Compound; Symmetry; System; Theory; Result
wurtzite magnesium selenide; -; neutral Va_Mg center, in the magnesium-rich limit; r²SCAN+rVV10; defect formation energy 5.8 eV
Y2Pt3Cu intermetallic; P63/mmc; -; r²SCAN; net spin moment 0.0 μ_B/atom